Calculated properties

Compound  Symmetry  Functional  Remark  Highest Γ-point phonon frequency [cm-1]
O7 P1 V3  R3m  SevenNet-l3i5 (machine-learned potential)  without LO-TO splitting  986
Hg1 N2  C2/m  r2SCAN meta-GGA  without LO-TO splitting  2405
Ru1 Ta1 Ti4  C2/m  GGA-PBEsol  without LO-TO splitting  270
Al1 As1 S1 Si1  P3m1  PET-MAD-S 1.6+D3(BJ) (machine-learned potential)  without LO-TO splitting  495
In1 Zr5  Cmmm  GGA-PBEsol  without LO-TO splitting  185
Hf1 Sc1 Zn2  P4/mmm  GGA-PBEsol  without LO-TO splitting  215
Sc3Pd2In3  P-62m  GGA-PBEsol  without LO-TO splitting  219
Tl2S2Te  Cmc21  PET-MAD-S 1.6 (machine-learned potential)  without LO-TO splitting  332
ScFeGe  I4/mmm  SevenNet-0 (machine-learned potential)  doubtful: it relaxed to a cell whose proportions differ from the given one's by over 8%; without LO-TO splitting  236
NiTi2O5  Cmcm  GGA-PBEsol  without LO-TO splitting  764
Pd2 Sc2 Sn1  R-3m  GGA-PBEsol  without LO-TO splitting  245
Ge4 S2 Se1 Te1  R3m  GGA-PBEsol  without LO-TO splitting  248